Formula & Space group & Theory & Remark & E_f [eV atom⁻¹] \\
\hline
PbZn5S4Te2 & #8 & r2SCAN & - & -0.69 \\
RhCu3 & #65 & PET-OMat-S (machine-learned potential) & - & 0.03 \\
Ba2AgCuAl6 & #166 & PBEsol & - & -0.15 \\
CaPdAuP2 & #119 & PBEsol & - & -0.69 \\
Na2ScInI4Br2 & #2 & r2SCAN & - & -1.50 \\
Lu4PdPt3P4 & #42 & HSE06 & - & -1.45 \\
BaPd2P4 & #139 & HSE06 & doubtful: it includes the strain energy of another functional's geometry & -0.80 \\
Ga4AlN2As3 & R3m & LDA & doubtful: it includes the strain energy of another functional's geometry & -0.27 \\
LaMoN3 & Cmcm & SevenNet-l3i5 (machine-learned potential) & - & -0.92 \\
In3PAs2 & P3m1 & rMS-RPBEl & - & -0.22 \\
CdZn3STe3 & #38 & PET-OMat-S (machine-learned potential) & - & -0.52 \\
Sc2As & #189 & PBEsol & - & -1.02 \\